At the DFT (PBEsol) level, a lone In ad-atom on Pd(111) shows a distance to the nearest Pd atom (at its lowest site) of 2.65 Å, a height above the clean surface's outermost atom (at its lowest site) of 2.11 Å, a Bader charge (at its lowest site) of 0.55 e, a magnitude of its Hirshfeld spin moment (at its lowest site) of 0.00 μB and an energy in the hcp hollow less that in the fcc hollow of -0.027 eV.
At the HSE06-D3(BJ)//r2SCAN+rVV10 level, the reaction Sc(tfac)2* + F* + Htfac(g) → Sc(tfac)3* + HF(g) (tfac = trifluoroacetylacetonate) at a top Sc atom (originally bonded to 5 F) on ScF3(100) at its fivefold site (1.62 nm² cell) (remark: not checked against measurements; a state may be metastable; crowded by its periodic images; includes a rearrangement of the surface) shows a reaction energy of the ligand's uptake of 1.51 eV.
According to G0W0@ωB97X-D3(BJ)//ωB97X-D3(BJ), gaseous In(OH) (name: hydroxoindium) has a binding energy of occupied level 1 (counted from the highest, with levels of like energy grouped) of 9.1 eV.
At the LC-ωPBE-D3(BJ)/SMD//B3LYP-D4 level, the aqueous cleavage of the In-As bond of In(OH)2(H2O)-AsH2 (a cluster model of InAs) by HF (6 further explicit waters, etchant at 1 mol/L, a path on which the metal first binds the new group) (remark: this method missed its lab check; the change with temperature is unreliable; the metal has fewer neighbors than in many solids, so may react far more easily than its film; the metal may hold too few waters; ωB97M-V's barriers on metals are below measured ones) shows a log10 of the Eyring rate per bond in s⁻¹ (80 °C, 1 mol/L of etchant) of 2.0.
At the r2SCAN+rVV10//rev-vdW-DF2 level, the elementary step CH3CH2OH* → CH3CH2O* + H* on N(CH3)2-covered Mo(110) with 4.5 preadsorbed N(CH3)2 per nm² (surface cell area 1.12 nm²) (remark: the same calculation in rev-vdW-DF2 missed its lab check on clean surfaces' barriers; the layer rearranges into a higher form than its reference, and a lower one may exist; any barrier to entering the layer is left out) shows an energy of the transition state relative to the gas-phase reactant of -0.14 eV.
According to PBEsol on HSE06 geometries, W on Hf's site next to a vacancy of O in monoclinic HfO2 [P21/c] (charge +2, spin 1, on the O site with 3 Hf at a mean 2.08 Å, about C1 symmetry, nucleus: O with 1 W at 2.17 Å and 3 Hf at 2.17 to 2.23 Å, 2.17 Å from the atom with the most spin) has an isotropic ¹⁷O hyperfine coupling a of -4.05 MHz, an axial ¹⁷O hyperfine coupling b (A∥ = a + 2b) of -2.06 MHz, a quadrupole coupling eQVzz/h of ¹⁷O of -1.35 MHz and a net spin on the atom (in its Voronoi cell) of 0.052 electrons.
According to ωB97M-V/SMD//B3LYP-D4, the aqueous cleavage of the Si-O bond of Si(OSiH3)2(O⁻)-OSiH3 (a cluster model of SiO2 in an alkali) by F⁻ (3 further explicit waters, etchant at 1 mol/L, associative path) (remark: this method missed its lab check; a structure keeps a stray imaginary mode; continuum solvation is poor at so high a charge) has an electronic energy of the second transition state relative to the separated reactants (Si-O forms and Si-O breaks) of -2.1 kJ/mol.
At the ωB97M-V//r2SCAN+rVV10 level, the reaction H2O(g) + C2H5* → OH* + C2H6(g) (exchange with a surface group; the molecule's H atom bonds to the surface group's C atom, and the rest of the molecule stays on the surface) at a surface Ga atom on otherwise adsorbate-free GaN(11-20) surface (adjacent N-H group, surface supercell of 1.14 nm²) (remark: not checked against measurements; the path ends above the lowest product, and the step's own rise may be far lower) shows an overall barrier (largest rise from any state to a later one, desorption included) of 1.52 eV.